DFT results

alpha-SnO, Y substitutional on Sn, charge +1, atom: Sn with 4 O at 2.18 to 2.22 Å, 3.8 Å from the defect by PBEsol ΔSCF on r2SCAN geometries (remark: such values missed their lab check, which had only other elements) -> binding-energy shift of the Sn 3d photoemission peak from its position in the defect-free material 0.30 eV